[DD-RSH-CAM] bismuthyl nitrate (space group No. 54), O vacancy, site 4d at 0.25 0 0.01 (remark: further charges may be stable): transition level above valence band (+2/0) = 3.23 eV, transition level below conduction band (+2/0) = 1.86 eV